Crystal, Symmetry, Case, Theory, Remark, Total magnetization of the cell [Bohr magnetons], Largest local spin magnetic moment μ_spin [Bohr magnetons]
MnRh2S4 (manganese rhodium sulfide), I4_1/amd, "Pd_Rh, substitution level 1/8", BEEF-vdW, doubtful, 0.000, 4.003